Simulation summary

* C<sub>17</sub>H<sub>16</sub>ClN<sub>2</sub>O<sub>2</sub>P in P-1: r2SCAN+rVV10 electron effective mass 6.80 m_e
* B3 aluminium arsenide: r2SCAN electron effective mass 0.33 m_e; vs experiment: electron mass = 0.35 m_e (density-of-states, approximate)
* Cl3 Cs8 F3 O1 in R-3m: r2SCAN+rVV10 electron effective mass 0.54 m_e
* Cu1 Mg2 O8 P2 in P-1: r2SCAN electron effective mass 28.00 m_e
* barium hafnium sulfide Ba<sub>3</sub>Hf<sub>2</sub>S<sub>7</sub> in I4/mmm: r2SCAN+rVV10 electron effective mass 0.29 m_e
* Er2 O4 Se1 Si1 in Pbcm: r2SCAN electron effective mass 1.50 m_e
* tin arsenide Sn<sub>3</sub>As<sub>4</sub> in P-43m: r2SCAN+rVV10 electron effective mass 0.28 m_e
* CaPaWO6 in P-31c: r2SCAN electron effective mass 2.40 m_e
* cesium rubidium iodide CsRb<sub>2</sub>I<sub>3</sub> in P-3m1: r2SCAN+rVV10 electron effective mass 0.35 m_e
* I6 O18 Ti1 Tl2 in R-3: r2SCAN electron effective mass 4.80 m_e
* rubidium mercury neptunium sulfide Rb<sub>2</sub>HgNp<sub>3</sub>S<sub>8</sub> in R3m: r2SCAN+rVV10 electron effective mass 11.00 m_e
* C2 Na1 O6 Rh1 in R-3: r2SCAN electron effective mass 6.70 m_e
* K2ZrSe3 in Cmcm: r2SCAN+rVV10 electron effective mass 0.68 m_e
* magnesium platinum oxide MgPtO<sub>3</sub> in R3c: r2SCAN electron effective mass 1.70 m_e
* indium metaphosphate (InP<sub>3</sub>O<sub>9</sub>) in Cc: r2SCAN electron effective mass 0.61 m_e
* O8 Rb1 S2 Y1 in P-3: r2SCAN electron effective mass 2.60 m_e
* potassium manganese bromide KMnBr<sub>5</sub> in P-1: r2SCAN+U+rVV10 electron effective mass 2.00 m_e
* C<sub>13</sub>H<sub>15</sub>NO<sub>5</sub> in P-1: r2SCAN+rVV10 electron effective mass 6.60 m_e
* calcium indium zirconium oxide CaIn<sub>2</sub>ZrO<sub>6</sub> in R3: r2SCAN electron effective mass 0.41 m_e
* calcium lanthanum silver fluoride Ca<sub>2</sub>LaAgF<sub>8</sub> in I4/mmm: r2SCAN electron effective mass 0.64 m_e
* zirconium aluminum boride ZrAl<sub>2</sub>B<sub>28</sub> in P1: r2SCAN electron effective mass 0.98 m_e
* Ge2 O7 Sr1 V1 in C2: r2SCAN+U electron effective mass 9.50 m_e
* sodium lithium uranium telluride Na<sub>3</sub>LiU<sub>2</sub>Te<sub>6</sub> in C2/m: r2SCAN+rVV10 electron effective mass 3.40 m_e
* titanyl fluoride (TiOF<sub>2</sub>) in C222<sub>1</sub>: r2SCAN+rVV10 electron effective mass 8.70 m_e